DFT results

Zn₇Mo (Fm-3m, cubic) (after r2SCAN structural relaxation) was studied in DFT (PBEsol), where its ρ₀λ product (constant mean free path approximation) equals 17.6 ×10⁻¹⁶ Ω m².